TASK run on F-decorated V_O near the interface between the (001) face of monoclinic HfO2 and amorphous SiO2, distance from interface 1 into the amorphous SiO2: 0.6 Å (remark: one site in one model; a metastable level in HSE06; the same calculation in HSE06 missed its lab check) finished: transition level above valence band of monoclinic HfO2 (+1/0) = 5.03 eV